DFT results

At the HSE06-D3(BJ)//r2SCAN+rVV10 level, the reaction O-SiH3* + OH → O-SiH2(OH)* + H (ligand's substitution by a radical; following O-H* + SiH3(NiPr2) → O-SiH3* + HNiPr2; the grafted Si is bonded to one O of the surface) on α-cristobalite SiO2(101) with 4.9 single silanols per nm² (1.63 nm² cell) (remark: not checked against measurements) shows a reaction energy (from the separated reactants to the separated products) of -2.01 eV, a reaction energy (from the separated reactants to the adsorbed products, before desorption) of -2.06 eV and a desorption energy of the gaseous product of 0.05 eV.
At the one-shot HSE06 on r2SCAN+rVV10 orbitals and geometries level, a substrate-free Hf₀.₅Zr₀.₅O₂ film 8 cation layers thick, cut parallel to the (100) plane of the tetragonal P42/nmc crystal (orientation given in the axes of a 3.6 × 3.6 × 5.2 Å cell, Hf planes alternating with Zr planes, 1 HF per surface, in-plane cell area 37 Å²) (remark: not checked against measurements; the bare film is only metastable; it may have no barrier to the lower form; only metastable) shows an energy change from the bare film (per HF taken up, negative if favorable) of -2.729 eV.
According to r²SCAN, an In atom (neighbours O at 2.06, 2.09, 2.11, 2.20, 2.35 and 2.35 Å; nearest metal In at 2.99 Å; 2.77 Å from the defect) at interstitial H (charge +1; as a hydroxyl; nearest metals Zn at 2.4 Å, In at 2.8 Å, In at 2.8 Å, In at 2.9 Å and In at 3.2 Å) in amorphous In-Zn mixed oxide with a molar In-to-Zn ratio of 2:1 (remark: not checked against measurements; a learned potential made the glass; without the cell's charged background, about 0.2 eV higher per unit of positive charge; with the core hole its sign may differ) has an initial-state In 1s binding-energy shift (relative to its element's mean in the defect-free film) of 0.08 eV and an initial-state In 1s binding-energy shift (relative to the same atom without the defect) of 0.27 eV.
At the r2SCAN+rVV10 level, O-deficient, Mg-doped monoclinic Hf₀.₅Zr₀.₅O₂ (P21/c), 6.25% of cation sites holding Mg and 3.12% of O sites empty for charge neutrality (epitaxial constraint: polar phase (111), biaxial strain 0%, orientation of lowest energy for this phase, 1 SQS, Hf₁₅Zr₁₅Mg₂O₆₂) (remark: the monoclinic phase is strongly distorted) shows a mean bond length of Mg of 2.089 Å.
At the rev-vdW-DF2 level, the bond-breaking step that turns adsorbed SiF₂ into adsorbed SiF plus fluorine adatom on Co/Si-terminated CoSi₂(110) shows a Si-F distance in the transition state (breaking bond) of 1.99 Å, a magnitude of the transition state's imaginary frequency (rigid slab) of 130 cm-1, a net Bader charge on the adsorbate in the transition state of -0.48 e and a zero-point correction to the forward barrier of -0.04 eV.
At the r2SCAN ΔSCF on r2SCAN+rVV10 geometries level, an O atom (bonded to O and 2 Hf of the surface) of adsorbed atomic O on clean monoclinic HfO₂(001) surface (surface coverage 0.95 nm⁻²) (remark: its lab check passed, but had no case like this; the surface is metastable, as it has a lower form) shows an initial-state part of the O 1s shift (relative to the substrate's own line) of 1.47 eV.
At the r2SCAN+rVV10 level, the reaction TiCl4 → TiCl3* + Cl* (dissociative adsorption) on unpassivated Ag(111) surface (A = 1.15 nm² per surface cell) (remark: a structure isn't fully relaxed) shows a zero-point correction to the activation barrier (from the adsorbed state) of 0.00 eV and a zero-point correction to the transition-state energy (relative to the separated reactants) of -0.02 eV.
At the r²SCAN level, an O atom (bonded to 4 Zn; 3.10 Å from the defect) at interstitial H (charge +1; as a hydroxyl; nearest metals Zn at 2.4 Å, Zn at 2.5 Å, Zn at 2.6 Å, Zn at 2.7 Å and In at 2.7 Å) in amorphous In-Zn mixed oxide with a molar In-to-Zn ratio of 1:2 (remark: such values missed their lab check; a learned potential made the glass) shows a quadrupole coupling C_Q of ¹⁷O of -0.99 MHz and a field-gradient asymmetry η of 0.82.
At the PBEsol on rescaled r2SCAN geometries level, one S atom captured by the O monovacancy in RuO₂ (ruthenia) in P4₂/mnm, tetragonal (S coordinated by 3 Ru and 1 O) (remark: not checked against measurements; run without spin, though r2SCAN would give the crystal moments) shows a binding energy of interstitial S to the vacancy (positive if they attract, without zero-point energy) of 4.86 eV and a binding energy of interstitial S to the vacancy (positive if they attract, with zero-point energy from r2SCAN) of 4.90 eV.
At the r2SCAN+rVV10//rev-vdW-DF2 level, the elementary step Rh(acac)(CO)₂* → Rh(CH₃C(O)CHC(CH₂)O)(CO)₂* + H* on Al-precovered Rh(211) (5.6 Al/nm²) (1.78 nm² cell, acac: acetylacetonate) (remark: the same calculation in rev-vdW-DF2 missed its lab check on clean surfaces' barriers; it may split as it lands; the slab's lower magnetic state isn't used) shows an activation barrier from the adsorbed reactant of 1.25 eV.
According to r2SCAN molecular dynamics, a knocked-on antimony atom in Sb₂Te₃ (diantimony tritelluride) (tetradymite, 6 Te neighbours, 140 atoms, 0 K, r2SCAN+rVV10 lattice, kick direction [-1 0.39 0.61 0.14], 19° off the nearest bond, impact parameter 1.0 Å at the Te atom 2.8 Å downstream, one simulation after a 20.6 eV kick) has a kinetic energy of the struck atom (at 859.51 fs) of 0.02 eV and a kinetic energy of the struck atom (at 1294.51 fs) of 0.11 eV.
At the PBEsol on r2SCAN geometries level, Nb migration by the vacancy mechanism in RuAl in Pm-3m (on Al's site, paired with a vacancy of Al) (remark: the same calculation in r2SCAN missed its lab check; the vacancy wasn't relaxed in its final electronic state) shows an activation energy of diffusion at a fixed vacancy concentration of 3.74 eV.
According to PBEsol on rescaled r2SCAN geometries, a free-standing 1.83 nm thick (100) film of Al2Sc in Fd-3m (19 atomic layers, both faces Al-terminated, 300 K, current along the less conductive in-plane <110> axis) (remark: not checked against measurements) has a ballistic conductance per width (Fermi level shifted by -0.2 eV) of 9.65 G₀/nm, a ballistic conductance per width (Fermi level shifted by -0.1 eV) of 9.27 G₀/nm, a ballistic conductance per width (Fermi level shifted by +0.1 eV) of 8.15 G₀/nm and a ballistic conductance per width (Fermi level shifted by +0.2 eV) of 8.05 G₀/nm.
According to PBE0-D3(BJ)//ωB97X-D3(BJ), the gas-phase dissociative ionization e⁻ + Zn(dmp)2 → Zn(dmp) + dmp⁺ (rearranged) + 2 e⁻ (dmp: 3-dimethylaminopropyl) (remark: not checked against measurements) has a thermochemical threshold energy at 0 K of 8.22 eV.
According to PBEsol, the perfect fcc lattice of copper (tensile test along the (320) normal at 0 K with fixed in-plane lattice parameters and no shear, slip prevented by using the smallest cell, tension taken as positive) has a normal stress (at 0% strain) of 0.0 GPa, a normal stress (at 3% strain) of 6.4 GPa, a normal stress (at 6% strain) of 11.3 GPa, a normal stress (at 9% strain) of 15.1 GPa, a normal stress (at 12% strain) of 17.6 GPa and a normal stress (at 15% strain) of 19.3 GPa.
According to PBEsol at r2SCAN's lattice, Si on Sb's site next to a vacancy of Sb in zinc-blende GaSb in F-43m (charge +2, Cs symmetry) has a mean distance from Si to 4 Ga neighbours (for the defect's Si, 64-site cell, one k-point) of 2.420 Å.